Simulation summary

When Ca2O5Sc2 (space group C2/m) is calculated with rigid-ion Morse (force field), the lowest ω_opt(Γ) (< 0 if imaginary) is 154.9 1/cm.

We ran DFT (LDA) on orthorhombic GeS (space group Pnma) (-0.8% uniaxial strain along [001]) (remark: doubtful: it relaxed to a cell whose proportions differ from the given one's by over 8%) and found that its lowest ω_opt(Γ) (< 0 if imaginary) is 53.51 1/cm.

We ran CHGNet 0.3.0 (machine-learned potential) on AgBr4CoCu (space group I-4) (+1.5% uniaxial strain parallel to [110]) and found that its lowest ω_opt(Γ) (< 0 if imaginary) is 24.29 1/cm.

When CsRbGeCl4 (space group I4mm) (-1% uniaxial strain along [110]) is calculated with DFT (LDA), the lowest ω_opt(Γ) (< 0 if imaginary) is 44.17 1/cm.